Simulation summary

At the PBEsol on HSE06 geometries level, the H_i–H_i center in beta-Si3N4 (charge -1, spin 1/2, about Cs symmetry, nucleus: N with 3 Si at 1.70 to 1.74 Å, 1.74 Å from the atom with the most spin) (remark: this charge is never the stable one) shows a ¹⁴N Fermi contact hyperfine constant of 56.5 MHz, a ¹⁴N anisotropic hyperfine constant b (A∥ = a + 2b) of 2.80 MHz, a ¹⁴N quadrupole coupling constant e²qQ/h of -1.77 MHz and a Voronoi atomic spin population ρ of 0.082 electrons.